tetragonal MgPtZn$_{2}$ (I4/mmm) by r²SCAN => Pt-site V$_{zz}$ -13.9 ×10²¹ V/m², asymmetry parameter of the electric field gradient at Pt 0.00
LaIr2In5 (Immm) by r²SCAN => Ir-site V$_{zz}$ 7.66 ×10²¹ V/m², asymmetry parameter of the electric field gradient at Ir 0.01
monoclinic K$_{3}$Sc$_{2}$NpSe$_{6}$ (C2/m) by r2SCAN+rVV10 => Sc-site V$_{zz}$ 0.178 ×10²¹ V/m², asymmetry parameter of the electric field gradient at Sc 0.47, modulus of the scandium nuclear quadrupole coupling e²Qq/h 0.949 MHz, highest nuclear quadrupole resonance frequency of scandium 0.199 MHz
La6RhAu2 (P21/c) by r²SCAN => Rh-site V$_{zz}$ 4.83 ×10²¹ V/m², asymmetry parameter of the electric field gradient at Rh 0.80, Au-site V$_{zz}$ 14.7 ×10²¹ V/m², asymmetry parameter of the electric field gradient at Au 0.92, modulus of the gold nuclear quadrupole coupling e²Qq/h 195 MHz, highest nuclear quadrupole resonance frequency of gold 110 MHz